DFT results

Within MACE-MPA-0 (machine-learned potential), Sc2Cu6Ge (C2/m) (+3% uniaxial strain along [100]) is found to have a volume of 15 Å^3/atom.